Computed values

With DFT (r2SCAN), we obtain for α-Cd3TeO6 (-1% (001) biaxial strain) a computed electronic band gap of 1.29 eV. Calculations on PtAg [P-6m2] (uniaxial ε_[0001] = +2.25%, ε⊥ = 0) with DFT (PBE) yield a density of electronic states g(E) within roughly 0.2 eV on either side of the Fermi level of 0.393 states/eV per atom and a ⟨vF⟩ of 8.814 10⁵ m/s. Calculations on ordered Ge0.5Si2.5N4 [Pm] (-3.6% (100) biaxial strain) with DFT (PBEsol) yield a distance from Ge to its farthest first-shell neighbor of 1.826 Å and a lattice strain perpendicular to the (100) planes of 2.753 %. With PET-OMAD-S (machine-learned potential), we obtain for ZnSiN2 [P3m1] an elastic constant C44 of 72.52 GPa, a ν_VRH of 0.280, a polycrystalline longitudinal elastic wave velocity vl of 7.982 km s⁻¹, a polycrystalline transverse sound velocity of 4.414 km s⁻¹ and a Debye temperature ΘD from the average sound velocity of 669.5 K. Calculations on Cd3SeTe2 [C222] (-3% biaxial strain in the (100) plane) with bond-order (force field) (remark: doubtful: it relaxed to a cell whose proportions differ from the given one's by over 8%) yield a strain energy of 14.86 meV/atom and a mean in-plane stress (negative in compression) of -2.740 GPa. Calculations on half-Heusler HfNiSi with DFT (PBE) yield a directionally averaged hole effective mass (harmonic mean) of 0.666 m₀, a Voigt–Reuss–Hill shear modulus of 86.04 GPa, a VRH Young's modulus of 216.7 GPa, an elastic constant C11 of 262.5 GPa and an elastic constant C12 of 94.06 GPa. With SCAN, we obtain for Co3NiSi8 [Pmmm] (+3% uniaxial deformation along [001]) a density of electronic states g(E) within roughly 0.4 eV on either side of the Fermi level of 0.259 states/eV per atom. Calculations on ordered InSe0.75S0.25 [Pm-3m] (+1.5% uniaxial deformation along [111]) with DFT (r2SCAN) yield an average volume per atom of 24.7 Å³ per atom. With PBE+D3(BJ), we obtain for AlB6N7 [Fmm2] (under 1 GPa) an effective mass of electrons of 0.52 m₀. Calculations on In3Al2As4Sb [Cm] with PET-OMAD-S (machine-learned potential) (remark: without LO-TO splitting) yield a highest phonon wavenumber at q = 0 (without LO–TO splitting) of 338 cm-1. With DFT (PBE), we obtain for ScFeTa2O8 [Imm2] a magnetic moment per atom of 0.42 μ_B/atom. Calculations on Na2NiTiO4 [P2/m] (+0.75% (100) biaxial strain) with CHGNet 0.3.0 (machine-learned potential) yield an average volume per atom of 10.9 Å³ per atom. With DFT (PBEsol), we obtain for NbP [I41md] (+1.5% biaxial strain in the (110) plane) a strain energy of 9.335 meV/atom and a mean in-plane stress (negative in compression) of 6.475 GPa. Calculations on monteponite (CdO) with vdW-DF-C09 (remark: doubtful) yield a density of electronic states g(E) within roughly 0.4 eV on either side of the Fermi level of 0.045 states/eV per atom. With WC, we obtain for ordered InP0.375As0.625 [Pm] (Pm configuration, 46% heteroatomic pairs) (remark: doubtful: it includes the strain energy of another functional's geometry) an energy per atom referenced to the Amm2-ordered phase with 42% unlike pairs of -0.504 meV/atom. Calculations on low cristobalite (SiO2) (under 3 GPa) with PBE+D3(BJ)-ATM yield an effective mass of electrons of 0.49 m₀. When SiO2 (amorphous) is measured, the electron mass is 0.5 m_e (film, tunnelling effective mass, thermally grown thin oxide, Fowler-Nordheim tunnelling). With MACE-MPA-0 (machine-learned potential), we obtain for Li2TaNbO6 [C2] (-1.5% (001) biaxial strain) a strain energy of 4.089 meV/atom and a mean in-plane stress (negative in compression) of -3.542 GPa. Calculations on LaAlTa2Se8 [C2] with DFT (PBEsol) (remark: doubtful: it includes the strain energy of another functional's geometry) yield an enthalpy of formation of -0.81 eV per atom. Calculations on Bi3SbPO4Cl [Cm] (+2.4% (001) biaxial strain) with CHGNet 0.3.0 (machine-learned potential) yield a strain energy of 5.014 meV/atom and a mean in-plane stress (negative in compression) of 1.338 GPa. With rSCAN, we obtain for PdCo3 [P-6m2] a magnetic moment per atom of 1.49 μ_B/atom. With DFT (LDA), we obtain for delta′-NbN [P63/mmc] a density of electronic states g(E) within roughly 0.2 eV on either side of the Fermi level of 0.313 states/eV per atom and a ⟨vF⟩ of 4.129 10⁵ m/s. With EAM (force field), we obtain for NiAg3 [I4/mmm] an average volume per atom of 15.9 Å³ per atom. With PET-OMat-S (machine-learned potential), we obtain for RhNiCu [Fmm2] an average volume per atom of 12.6 Å³ per atom. With DFT (PBEsol), we obtain for ZrO2 [Pca21] (-1.5% (001) biaxial strain) a strain energy of 7.707 meV/atom and a mean in-plane stress (negative in compression) of -7.071 GPa.